With DFT (PBEsol), we obtain for the barium strontium oxide BaSr₂O₃ (Cmcm, orthorhombic) a CBM effective mass of 0.70 m₀.

With HSE06+D3(BJ), we obtain for SrCdAsI (R3̄m, rhombohedral) a CBM effective mass of 0.17 m₀.

With DFT (r2SCAN), we obtain for In₂AlP₂As (P3m1, trigonal) a CBM effective mass of 0.10 m₀.

Calculations on CsRb3AuICl2 (Pm) with DFT (PBEsol) (remark: doubtful) yield a CBM effective mass of 0.79 m₀.

Calculations on Sc2S2Se (Immm) with DFT (r2SCAN) yield a CBM effective mass of 0.49 m₀.

Calculations on KGaGeSe₂S₂ (C2, monoclinic) with AK13 (remark: doubtful) yield a CBM effective mass of 2.85 m₀.

With DFT (PBEsol), we obtain for RbCdAlBr6 (P312) a CBM effective mass of 0.37 m₀.

With r2SCAN+D3(BJ), we obtain for Hf3TeS2H3Br3 (Cm) (remark: doubtful) a CBM effective mass of 0.70 m₀.

Calculations on Ca2Al7GaO14 (P1) with r2SCAN+D3(BJ)-ATM yield a CBM effective mass of 0.43 m₀.

With DFT (LDA), we obtain for TiSiO₄ (F4̄3m, cubic) a CBM effective mass of 3.28 m₀.

With mBJ, we obtain for the hafnium platinum oxide HfPtO₄ (I4₁md, tetragonal) a CBM effective mass of 1.27 m₀.

With r2SCAN+D4, we obtain for AlSiS₃ (P3̄1m, trigonal) a CBM effective mass of 0.43 m₀.

With DFT (PBEsol), we obtain for the scandium aluminum nitride ScAl₅N₆ (P3m1, trigonal) a CBM effective mass of 0.97 m₀.

Calculations on the cesium sodium zinc antimonide CsNaZn₂Sb₂ (P3̄m1, trigonal) with DFT (r2SCAN) yield a CBM effective mass of 0.08 m₀.

With LAK, we obtain for Mg₄GeS₂O₃ (Cm, monoclinic) a CBM effective mass of 0.49 m₀.

Calculations on Tl₂MgGeS₄ (I4̄2m, tetragonal) with DFT (LDA) yield a CBM effective mass of 0.32 m₀.

Calculations on CuAgCdSiS₂Te₂ (C2, monoclinic) with DFT (PBEsol) (remark: doubtful: the gap is so narrow that the bands may be inverted) yield a CBM effective mass of 0.12 m₀.

With LDA (VWN), we obtain for the sodium calcium aluminum hydride NaCaAlH₆ (F4̄3m, cubic) a CBM effective mass of 0.52 m₀.

With HSE06+D3(BJ), we obtain for the gallium selenide Ga₂Se₅ (C2/m, monoclinic) a CBM effective mass of 0.20 m₀.

With DFT (r2SCAN), we obtain for Rb₃MoO₃F₃ (R3, rhombohedral) a CBM effective mass of 2.94 m₀.

With hybrid DFT (HSE06), we obtain for Zn2GeSiAs4 (I-42m) a CBM effective mass of 0.16 m₀.

With DFT (PBEsol), we obtain for Rb2SrCdCl6 (Fm-3m) a CBM effective mass of 0.38 m₀.

With DFT (r2SCAN), we obtain for Mg₂SnGeS₆ (R3, rhombohedral) (remark: doubtful) a CBM effective mass of 0.66 m₀.

With DFT (r2SCAN), we obtain for Mn2OSe (I-42d) (remark: not the ground state; doubtful: the gap is so narrow that the bands may be inverted) a CBM effective mass of 0.06 m₀.

Calculations on the magnesium cadmium telluride MgCd₄Te₅ (I4̄, tetragonal) with DFT (r2SCAN) yield a CBM effective mass of 0.12 m₀.

Calculations on Ag₃C₃N₃TeS₂ (Cm, monoclinic) with DFT (LDA) yield a CBM effective mass of 0.50 m₀.

Calculations on LiBSnO4 (I-4) with DFT (r2SCAN) yield a CBM effective mass of 0.55 m₀.

Calculations on Al₄PAs₃ (Amm2, orthorhombic) with DFT (PBEsol) yield a CBM effective mass of 0.30 m₀.

Calculations on LiZnAs (P63mc) with MS-B86bl yield a CBM effective mass of 0.06 m₀.

With rev-vdW-DF2, we obtain for Sr2SCl2 (R-3m) a CBM effective mass of 0.72 m₀.

Calculations on Be₄Te₃O (P4̄3m, cubic) with hybrid DFT (HSE06) yield a CBM effective mass of 0.40 m₀.

With DFT (r2SCAN), we obtain for Na₂CdSnSe₃S (P1, triclinic) a CBM effective mass of 0.28 m₀.